First-principles data

With DD-r2SCAN, we obtain for N at an interstitial site complexed with substitutional Sn in Si (energetically preferred configuration in each charge state) a relaxation volume (charge +1, Fermi level at the valence band top) of 17.2 Å³, a relaxation volume (charge +1, Fermi level at the conduction band bottom) of 14.4 Å³, a slope of the formation energy with tensile biaxial strain in the (001) plane (charge +1, Fermi level at the valence band top, minimum over orientations) of -220 meV/%, a slope of the formation energy with tensile biaxial strain in the (001) plane (charge +1, Fermi level at the valence band top, maximum over orientations) of 38 meV/%, a slope of the formation energy with tensile strain under uniaxial stress along [110] (charge +1, Fermi level at the valence band top, minimum over orientations) of -134 meV/% and a slope of the formation energy with tensile strain under uniaxial stress along [110] (charge +1, Fermi level at the valence band top, maximum over orientations) of 100 meV/%.

With HSE06, we obtain for Rh at an interstitial site in 4H-SiC (net magnetization 2 μB (q = +1), 1 μB (q = 0), metastable geometry for q = +1) a mass-weighted displacement ΔQ between the charge states (+1/0) of 3.88 amu^½ Å and a largest displacement of an atom between the charge states (+1/0) of 0.54 Å.